Computed values

crystal; space group; case; method; remark; result
BeAg₂SiSe₄; I4̄, no. 82; -; DFT (PBEsol); -; bulk elastic modulus 66 GPa
Au5Cu; P-62m; neutral Au vacancy (next to 10 Au and 2 Cu), 36-atom cell, Cu-rich; r²SCAN+rVV10; -; defect formation energy 0.65 eV
Si4SeS3; P1; -; RPA@r²SCAN; -; ΔE_mix vs. Cmc21 SiSe and Cmc21 SiS 7.524 meV atom⁻¹
(001) PtSbAs surface; P2₁3, no. 198; 6.2 Å film; rMS-RPBEl; doubtful: it includes the strain energy of another functional's geometry; specific surface energy 0.82 J/m²